Simulation summary

outward diffusion of O at the Ru(10-11) surface, 1.5 O atoms/nm², from its most stable site 2.15 to 4.3 Å deep to that up to 2.15 Å deep | BEEF-vdW + harmonic transition-state theory on rescaled rev-vdW-DF2 geometries and vibrations (remark: the same calculation in rev-vdW-DF2 missed its lab check) | log10 k (k in s⁻¹) at 200 °C: 0.2 | log10 k (k in s⁻¹) at 300 °C: 2.5 | log10 k (k in s⁻¹) at 400 °C: 4.1